At the HSE06 hybrid DFT level, InTe (space group Pm-3m) (remark: doubtful: the k-mesh, or the interpolation on it, may be too coarse) shows a density of states N(E) averaged over approximately EF ± 0.2 eV of 0.492 states/eV per atom.

At the DD-PBE0 level, oxide argyrodite Li6PO5Br (+1% biaxial strain in the (001) plane) shows a computed Eg of 8.6 eV.

At the DFT (PBEsol) level, SnCd4O5 (space group I4) shows a CBM effective mass of 0.65 m0.

According to MACE-MPA-0+D3(BJ) (machine-learned potential), CuReO4 (space group I41cd) has a cell volume per atom of 15 Å³ per atom.

According to DFT (PBEsol), Al6AsP5 (space group Cm) (-1% uniaxial strain along [001]) has a CBM effective mass of 0.32 m0.

According to PBEsol+D3(BJ), C15H15N3O2 (space group P-1) (at 4 GPa) has a CBM effective mass of 1.78 m0.

At the DFT-LDA level, antimony(V) chloride (space group P21/c) shows a lowest optical phonon frequency at Γ (imaginary shown as negative) of 17.45 1/cm.

At the PBEsol+DMFT level, AlV3N2 (space group P63/mmc) shows a long-time d-shell moment in the paramagnet (maximum over sites) of 0.523 μB, a maximum short-time (τ = 0) d-shell moment of 1.824 μB and a quasiparticle mass renormalization of 1.452.

According to r²SCAN+D3(BJ), B2Br3I3 (space group Pm) (at 4 GPa) has a cell volume per atom of 27 Å³ per atom.

At the LAK level, MgSc2Ge2 (space group P4/mbm) (+2.25% shear strain between [001] and [110]) shows a density of states N(E) averaged over approximately EF ± 0.2 eV of 0.274 states/eV per atom.

According to DFT (PBEsol), GdRbTe2 (space group R-3m) (on the lattice of RbCeTe2) has a net spin moment of 1.8 μ_B/atom.

According to HSE06+BSE, C4H8N3O4As (space group P1) has a binding energy of the first direct exciton of 1.814 eV, a spectral position of the lowest-energy bright exciton of 3.116 eV and an index of refraction n at a wavelength of 589 nm accounting for electron-hole attraction of 1.837.